{"formula": "Zn5Y", "sg": "No. 191", "xc": "DFT (r2SCAN)", "absorption of a small sphere in water (400 to 700 nm) [μm²/μm³]": 15, "absorption of a small sphere in water (700 to 1350 nm) [μm²/μm³]": 3.8}